Simulation summary

Q: What does LDA give for hexagonal tungsten(VI) sulfide (P6/mmm) (remark: doubtful: it includes the strain energy of another functional's geometry)?
A: The energy relative to the P4/ncc structure is 284.8 meV/atom.